Computed values

Task: estimate the DFT (r2SCAN) result for BCo$_4$Lu in Cmmm (no spin).
Answer: D$_{calc}$ 10.15 g/cc, E$_{coh}$ 5.01 eV per atom and density of states at the Fermi energy 1.139 per eV per atom

Q: What does r2SCAN+rVV10 give for Cl$_9$Cs$_3$Sb$_2$ in R3m?
A: The D$_{calc}$ is 3.63 g/cc, the energy relative to competing phases is 11 meV atom⁻¹ and the E$_{coh}$ is 3.12 eV per atom.

Q: What does r2SCAN+U give for CsNiF3 in Pm-3m?
A: The D$_{calc}$ is 5.61 g/cc and the energy relative to competing phases is 55 meV atom⁻¹.

Q: What does r2SCAN+U give for BaCo$_2$O$_4$ in P2$_1$2$_1$2$_1$?
A: The D$_{calc}$ is 4.90 g/cc.

As measured, BaS3U (Pnma) has a density of 5.6 g/cm³ (GdFeO3 type, X-ray density, X-ray powder diffraction).
Task: estimate the r2SCAN+rVV10 result for perovskite BaS$_3$U.
Answer: D$_{calc}$ 5.58 g/cc, energy relative to competing phases 12 meV atom⁻¹ and E$_{coh}$ 5.60 eV per atom

Task: estimate the r2SCAN+U+rVV10 result for Mo$_2$O$_6$TiV in R3.
Answer: D$_{calc}$ 5.79 g/cc

Experiment gives FeK2O4 (Pnma) a density of 2.829 g/cm³.
Task: estimate the DFT (r2SCAN) result for FeK$_2$O$_4$ in Pnma.
Answer: D$_{calc}$ 2.89 g/cc, energy relative to competing phases -99 meV atom⁻¹ and E$_{coh}$ 4.10 eV per atom

Task: estimate the DFT (r2SCAN) result for ThPtAl in P-62m.
Answer: D$_{calc}$ 11.75 g/cc, energy relative to competing phases -50 meV atom⁻¹, E$_{coh}$ 6.23 eV per atom and density of states at the Fermi energy 0.32 per eV per atom

Q: What does DFT (r2SCAN) give for CsHg2F6 in P4/mmm?
A: The D$_{calc}$ is 6.14 g/cc, the E$_{coh}$ is 2.55 eV per atom and the density of states at the Fermi energy is 0.278 per eV per atom.

Task: estimate the r2SCAN+U result for Ac$_2$NiO$_6$Tc in P2$_1$/c.
Answer: D$_{calc}$ 9.02 g/cc

In the lab, Sn (I41/amd) shows a cohesive energy of 3.122 eV per atom (enthalpy of atomisation). In the lab, Sn (white, tetragonal, I41/amd) shows a density of 7.31 g/cm³ (298 K).
Task: estimate the DFT (r2SCAN) result for Sn in Cmmm.
Answer: D$_{calc}$ 5.43 g/cc, energy relative to competing phases 52 meV atom⁻¹, E$_{coh}$ 3.21 eV per atom and density of states at the Fermi energy 0.00 per eV per atom

Task: estimate the DFT (r2SCAN) result for Cu$_2$S$_4$TlV in I$\bar{4}$.
Answer: D$_{calc}$ 3.97 g/cc, energy relative to competing phases 48 meV atom⁻¹ and E$_{coh}$ 3.97 eV per atom

Task: estimate the DFT (r2SCAN) result for HLiRh in P4/mmm.
Answer: D$_{calc}$ 6.66 g/cc, energy relative to competing phases 137 meV atom⁻¹ and density of states at the Fermi energy 0.44 per eV per atom

Q: What does DFT (r2SCAN) give for BrCs$_2$Hg$_2$I$_5$ in P1 (no spin)?
A: The D$_{calc}$ is 4.51 g/cc and the E$_{coh}$ is 1.97 eV per atom.

Task: estimate the DFT (PBE) result for CaAgAs in P-62m.
Answer: D$_{calc}$ 5.66 g/cc, energy relative to competing phases -64 meV atom⁻¹, E$_{coh}$ 3.26 eV per atom and density of states at the Fermi energy 0.01 per eV per atom

Q: What does DFT (r2SCAN) give for GaPa$_2$Ru$_3$ in R$\bar{3}$m?
A: The D$_{calc}$ is 13.21 g/cc, the E$_{coh}$ is 6.26 eV per atom and the density of states at the Fermi energy is 0.96 per eV per atom.

Task: estimate the DFT (r2SCAN) result for ClF$_3$O in Cm.
Answer: D$_{calc}$ 2.39 g/cc, energy relative to competing phases 29 meV atom⁻¹ and E$_{coh}$ 1.87 eV per atom

Task: estimate the r2SCAN+rVV10 result for BaBiS$_2$Te in P2$_1$.
Answer: D$_{calc}$ 5.96 g/cc, energy relative to competing phases 63 meV atom⁻¹, E$_{coh}$ 3.83 eV per atom and density of states at the Fermi energy 0.22 per eV per atom

Q: What does r2SCAN+D4 give for (C$_4$H$_4$N$_2$)(C$_2$N$_2$S)$_2$ in P$\bar{1}$?
A: The D$_{calc}$ is 1.57 g/cc and the energy relative to competing phases is 463 meV atom⁻¹.

Experiment gives F3MnNa (Pnma) a density of 3.48 g/cm³.
Task: estimate the DFT (r2SCAN) result for F$_3$MnNa in P1.
Answer: D$_{calc}$ 3.42 g/cc, energy relative to competing phases 18 meV atom⁻¹ and E$_{coh}$ 4.31 eV per atom

Task: estimate the DFT (r2SCAN) result for LuZnON in P3m1.
Answer: D$_{calc}$ 8.82 g/cc, energy relative to competing phases 26 meV atom⁻¹ and E$_{coh}$ 5.30 eV per atom

Q: What does DFT (PBE) give for AlLiPt$_2$ in Fm$\bar{3}$m?
A: The D$_{calc}$ is 12.94 g/cc, the energy relative to competing phases is -111 meV atom⁻¹, the E$_{coh}$ is 4.97 eV per atom and the density of states at the Fermi energy is 0.52 per eV per atom.

Task: estimate the DFT (r2SCAN) result for LiMnNiSi in F-43m.
Answer: D$_{calc}$ 5.25 g/cc, energy relative to competing phases 85 meV atom⁻¹, E$_{coh}$ 3.86 eV per atom and density of states at the Fermi energy 0.24 per eV per atom

Q: What does hybrid DFT (HSE06) give for Ba$_3$Dy$_4$O$_9$ in R32?
A: The D$_{calc}$ is 7.37 g/cc and the energy relative to competing phases is 18 meV atom⁻¹.

Q: What does r2SCAN+rVV10 give for Ga$_2$KPt in R$\bar{3}$m?
A: The D$_{calc}$ is 6.48 g/cc, the energy relative to competing phases is 2 meV atom⁻¹, the E$_{coh}$ is 3.74 eV per atom and the density of states at the Fermi energy is 0.25 per eV per atom.

Task: estimate the vdW-DF-cx result for KCaBi in P4/nmm.
Answer: D$_{calc}$ 4.00 g/cc and energy relative to competing phases -43 meV atom⁻¹

Task: estimate the DFT (PBE) result for BBeCo in Pnma.
Answer: D$_{calc}$ 5.27 g/cc, energy relative to competing phases 110 meV atom⁻¹, E$_{coh}$ 5.18 eV per atom and density of states at the Fermi energy 0.20 per eV per atom

Q: What does DFT (r2SCAN) give for Eu$_2$NO in P4/mmm?
A: The D$_{calc}$ is 8.64 g/cc, the E$_{coh}$ is 5.14 eV per atom and the density of states at the Fermi energy is 1.16 per eV per atom.

Q: What does r2SCAN+rVV10 give for N$_2$SrZr in R$\bar{3}$m?
A: The D$_{calc}$ is 5.94 g/cc, the energy relative to competing phases is -98 meV atom⁻¹ and the E$_{coh}$ is 6.02 eV per atom.

Q: What does r2SCAN+U give for FeLaO$_6$Te in P312?
A: The D$_{calc}$ is 5.67 g/cc and the energy relative to competing phases is -24 meV atom⁻¹.

Task: estimate the DFT (r2SCAN) result for AlGaNb$_6$ in Pm$\bar{3}$.
Answer: D$_{calc}$ 7.85 g/cc, energy relative to competing phases 37 meV atom⁻¹, E$_{coh}$ 5.86 eV per atom and density of states at the Fermi energy 1.44 per eV per atom

Q: What does r2SCAN+rVV10 give for orthorhombic SiSr$_2$ in Pnma?
A: The D$_{calc}$ is 3.42 g/cc, the energy relative to competing phases is -37 meV atom⁻¹ and the E$_{coh}$ is 3.38 eV per atom.